crystal  symmetry  system  functional  mean distance to the closest neighbouring atom [Å]  ⟨d⟩ from the Pb site to its 4 NNs [Å]
PbSi3  C2/m, no. 12  at the lattice parameters of SnSi3  r2SCAN  2.392  2.671